Computed values

Task: estimate the HSE06 on r²SCAN geometries result for an O atom (neighbours Zn at 1.94 Å (which has 4 O), In at 2.05 Å (3 O), In at 2.11 Å (5 O); 3.86 Å from the defect) at an O vacancy (charge +1; the missing O was bonded to 1 In and 3 Zn; nearest metals In at 2.0 Å, Zn at 2.4 Å, Zn at 2.5 Å, Zn at 2.7 Å and Zn at 3.7 Å) in amorphous oxide with a metal composition of In:Ga:Zn = 5:1:6 (remark: a learned potential made the glass; this form is never the stable one in HSE06).
Answer: spin-up minus spin-down s-electron count in the atomic PAW sphere 0.004 electrons and p-orbital spin population in the atom's PAW sphere 0.049 electrons

Q: What does LAK on r²SCAN geometries give for a Ga atom (neighbours O at 1.79, 1.83 and 1.86 Å; nearest metal Zn at 2.78 Å; 1.91 Å from the defect) with the most spin in its sphere at an O vacancy (charge +1; the missing O was bonded to 1 Ga and 2 Zn; nearest metals Zn at 1.7 Å, Ga at 1.9 Å, Zn at 2.1 Å, Ga at 3.1 Å and Ga at 3.4 Å) in amorphous Ga-Zn mixed oxide with a molar Ga-to-Zn ratio of 1:1 (remark: a learned potential made the glass; this form is never the stable one in HSE06)?
A: The spin-up minus spin-down s-electron count in the atomic PAW sphere is 0.058 electrons, the p-orbital spin population in the atom's PAW sphere is 0.092 electrons and the d component of the site-projected spin magnetisation (PAW sphere) is 0.012 electrons.

Task: estimate the DFT (r2SCAN) result for an In atom (neighbours O at 2.01, 2.05, 2.10, 2.14 and 2.49 Å; nearest metal Zn at 2.91 Å; 2.79 Å from the defect) at interstitial H (charge 0; as H on metal; nearest metals In at 2.3 Å, In at 2.5 Å, In at 2.6 Å, Ga at 2.7 Å and In at 2.8 Å) in low-density a-InGaZnO4 model with ρ = 4.75 g·cm⁻³ (remark: a learned potential made the glass; the structure isn't a minimum in HSE06; this form is never the stable one in HSE06).
Answer: spin-up minus spin-down s-electron count in the atomic PAW sphere -0.002 electrons, p-orbital spin population in the atom's PAW sphere -0.002 electrons and d component of the site-projected spin magnetisation (PAW sphere) -0.001 electrons

Q: What does HSE06 on r²SCAN geometries give for an O atom (neighbours Ga at 1.77 Å (which has 3 O), Ga at 1.79 Å (4 O); 3.15 Å from the defect) at an O vacancy (charge +1; the missing O was bonded to 1 In and 2 Ga; nearest metals Ga at 1.5 Å, Ga at 2.0 Å, In at 2.5 Å, Ga at 3.3 Å and Ga at 3.6 Å) in amorphous In-Ga mixed oxide with a molar In-to-Ga ratio of 1:5 (remark: a learned potential made the glass; this form is never the stable one in HSE06)?
A: The spin-up minus spin-down s-electron count in the atomic PAW sphere is 0.003 electrons and the p-orbital spin population in the atom's PAW sphere is 0.052 electrons.

Q: What does HSE06 on r²SCAN geometries give for a Ga atom (neighbours O at 1.85, 1.91 and 1.92 Å; nearest metal Zn at 2.86 Å; 1.73 Å from the defect) with the most spin in its sphere at an O vacancy holding two H (charge +1; as H2; the missing O was bonded to 3 Ga; nearest metals Ga at 1.7 Å, Ga at 2.6 Å, Ga at 2.8 Å, Ga at 2.9 Å and Ga at 3.4 Å) in amorphous Ga-Zn mixed oxide with a molar Ga-to-Zn ratio of 5:1 (remark: a learned potential made the glass; this form is never the stable one in HSE06)?
A: The spin-up minus spin-down s-electron count in the atomic PAW sphere is 0.212 electrons, the p-orbital spin population in the atom's PAW sphere is 0.138 electrons and the d component of the site-projected spin magnetisation (PAW sphere) is 0.001 electrons.

Task: estimate the DFT (r2SCAN) result for an In atom (neighbours O at 2.12, 2.14, 2.22, 2.26, 2.29 and 2.40 Å; nearest metal In at 3.08 Å; 4.91 Å from the defect) at an O vacancy (charge +1; the missing O was bonded to 1 In and 2 Ga; nearest metals Ga at 1.7 Å, Ga at 1.8 Å, In at 2.5 Å, In at 3.5 Å and In at 3.8 Å) in amorphous In-Ga oxide (In:Ga = 1:1) (remark: a learned potential made the glass; this form is never the stable one in HSE06).
Answer: spin-up minus spin-down s-electron count in the atomic PAW sphere 0.005 electrons, p-orbital spin population in the atom's PAW sphere 0.002 electrons and d component of the site-projected spin magnetisation (PAW sphere) 0.001 electrons

Task: estimate the DFT (r2SCAN) result for an H atom (neighbours Zn at 1.73 Å (which has 3 O), In at 1.90 Å (5 O); nearest O at 2.74 and 2.83 Å) at an O vacancy holding one H (charge 0; as H on metal; the missing O was bonded to 3 In; nearest metals In at 1.9 Å, In at 2.1 Å, In at 2.5 Å, Zn at 2.6 Å and In at 3.6 Å) in amorphous oxide with a metal composition of In:Ga:Zn = 3:1:1 (remark: a learned potential made the glass; this form is never the stable one in HSE06).
Answer: spin-up minus spin-down s-electron count in the atomic PAW sphere 0.031 electrons

Q: What does LAK on r²SCAN geometries give for an In atom (neighbours O at 2.13, 2.19, 2.22, 2.22, 2.39 and 2.53 Å; nearest metal Zn at 2.92 Å; 4.74 Å from the defect) at interstitial H (charge 0; as H on metal; nearest metals Zn at 1.7 Å, Ga at 2.0 Å, In at 2.9 Å, In at 3.0 Å and Ga at 3.2 Å) in amorphous oxide with a metal composition of In:Ga:Zn = 2:1:2 (remark: a learned potential made the glass; the structure isn't a minimum in HSE06; this form is never the stable one in HSE06)?
A: The spin-up minus spin-down s-electron count in the atomic PAW sphere is -0.001 electrons, the p-orbital spin population in the atom's PAW sphere is 0.000 electrons and the d component of the site-projected spin magnetisation (PAW sphere) is 0.001 electrons.

Q: What does LAK on r²SCAN geometries give for an In atom (neighbours O at 2.07, 2.11, 2.23, 2.26 and 2.30 Å; nearest metal Ga at 3.14 Å; 4.44 Å from the defect) at an O vacancy (charge +1; the missing O was bonded to 1 In and 2 Ga; nearest metals Ga at 2.0 Å, In at 2.1 Å, Ga at 2.6 Å, Ga at 2.9 Å and In at 3.6 Å) in amorphous In-Ga mixed oxide with a molar In-to-Ga ratio of 2:1 (remark: a learned potential made the glass; the structure isn't a minimum in HSE06; it may ionize in a larger cell; this form is never the stable one in HSE06)?
A: The spin-up minus spin-down s-electron count in the atomic PAW sphere is 0.015 electrons, the p-orbital spin population in the atom's PAW sphere is 0.005 electrons and the d component of the site-projected spin magnetisation (PAW sphere) is 0.000 electrons.

Q: What does LAK on r²SCAN geometries give for a Ga atom (neighbours O at 1.81, 1.83, 1.84 and 2.02 Å; nearest metal Ga at 2.88 Å; 4.67 Å from the defect) at an O vacancy holding one H (charge 0; as H on metal; the missing O was bonded to 3 Ga; nearest metals Ga at 1.8 Å, Ga at 2.0 Å, Ga at 2.6 Å, Ga at 2.7 Å and Ga at 3.0 Å) in am-Ga2O3 (remark: a learned potential made the glass; it may ionize in a larger cell; this form is never the stable one in HSE06)?
A: The spin-up minus spin-down s-electron count in the atomic PAW sphere is 0.008 electrons, the p-orbital spin population in the atom's PAW sphere is 0.006 electrons and the d component of the site-projected spin magnetisation (PAW sphere) is 0.004 electrons.

Task: estimate the LAK on r²SCAN geometries result for an O atom (neighbours Ga at 1.82 Å (which has 4 O), In at 2.10 Å (6 O), In at 2.17 Å (3 O); 2.78 Å from the defect) at an O vacancy holding one H (charge 0; as H on metal; the missing O was bonded to 2 Ga and 1 Zn; nearest metals Zn at 2.1 Å, In at 2.1 Å, In at 2.5 Å, Ga at 3.2 Å and Ga at 3.6 Å) in amorphous oxide with a metal composition of In:Ga:Zn = 2:3:1 (remark: a learned potential made the glass; this form is never the stable one in HSE06).
Answer: spin-up minus spin-down s-electron count in the atomic PAW sphere 0.007 electrons and p-orbital spin population in the atom's PAW sphere 0.054 electrons

Task: estimate the LAK on r²SCAN geometries result for an In atom (neighbours O at 2.10, 2.15, 2.15, 2.16 and 2.22 Å; nearest metal Zn at 2.99 Å; 4.89 Å from the defect) at an O vacancy (charge +1; the missing O was bonded to 1 In and 3 Zn; nearest metals Zn at 2.0 Å, Zn at 2.2 Å, In at 2.4 Å, Zn at 2.8 Å and Zn at 3.4 Å) in amorphous In-Zn mixed oxide with a molar In-to-Zn ratio of 1:3 (remark: a learned potential made the glass; it may ionize in a larger cell; this form is never the stable one in HSE06).
Answer: spin-up minus spin-down s-electron count in the atomic PAW sphere 0.002 electrons, p-orbital spin population in the atom's PAW sphere -0.001 electrons and d component of the site-projected spin magnetisation (PAW sphere) 0.000 electrons

Q: What does LAK on r²SCAN geometries give for a Zn atom (neighbours O at 1.92, 1.96 and 1.98 Å; nearest metal Zn at 2.64 Å; 2.08 Å from the defect) at an O vacancy (charge +1; the missing O was bonded to 4 Zn; nearest metals Zn at 1.7 Å, Zn at 1.9 Å, Zn at 2.1 Å, Zn at 2.5 Å and Zn at 3.4 Å) in amorphous Ga-Zn mixed oxide with a molar Ga-to-Zn ratio of 1:5 (remark: a learned potential made the glass; this form is never the stable one in HSE06)?
A: The spin-up minus spin-down s-electron count in the atomic PAW sphere is 0.028 electrons, the p-orbital spin population in the atom's PAW sphere is 0.045 electrons and the d component of the site-projected spin magnetisation (PAW sphere) is 0.010 electrons.

Q: What does HSE06 on r²SCAN geometries give for an O atom (neighbours Ga at 1.90 Å (which has 4 O), Zn at 1.96 Å (4 O), Zn at 2.00 Å (4 O); 2.09 Å from the defect) at an O vacancy (charge +1; the missing O was bonded to 1 In and 2 Ga; nearest metals Ga at 1.7 Å, In at 1.8 Å, Ga at 2.8 Å, Zn at 3.3 Å and Ga at 3.4 Å) in amorphous oxide with a metal composition of In:Ga:Zn = 1:2:1 (remark: a learned potential made the glass; this form is never the stable one in HSE06)?
A: The spin-up minus spin-down s-electron count in the atomic PAW sphere is 0.007 electrons and the p-orbital spin population in the atom's PAW sphere is 0.040 electrons.

Task: estimate the HSE06 on r²SCAN geometries result for a Ga atom (neighbours O at 1.80, 1.90 and 1.98 Å; nearest metal In at 2.99 Å; 1.69 Å from the defect) with the most spin in its sphere at an O vacancy holding one H (charge 0; as H on metal; the missing O was bonded to 3 In and 1 Zn; nearest metals Ga at 1.7 Å, In at 1.8 Å, In at 2.3 Å, Zn at 2.9 Å and In at 3.6 Å) in amorphous oxide with a metal composition of In:Ga:Zn = 2:1:1 (remark: a learned potential made the glass; this form is never the stable one in HSE06).
Answer: spin-up minus spin-down s-electron count in the atomic PAW sphere 0.124 electrons, p-orbital spin population in the atom's PAW sphere 0.107 electrons and d component of the site-projected spin magnetisation (PAW sphere) 0.005 electrons

Q: What does HSE06 on r²SCAN geometries give for an O atom (neighbours In at 2.11 Å (which has 4 O), In at 2.19 Å (6 O), In at 2.22 Å (6 O), In at 2.35 Å (6 O); 2.61 Å from the defect) at an O vacancy (charge +1; the missing O was bonded to 2 In and 1 Ga; nearest metals Ga at 1.7 Å, In at 2.2 Å, In at 2.4 Å, Ga at 3.2 Å and Zn at 3.4 Å) in amorphous oxide with a metal composition of In:Ga:Zn = 3:1:2 (remark: a learned potential made the glass; it may ionize in a larger cell; this form is never the stable one in HSE06)?
A: The spin-up minus spin-down s-electron count in the atomic PAW sphere is 0.010 electrons and the p-orbital spin population in the atom's PAW sphere is 0.086 electrons.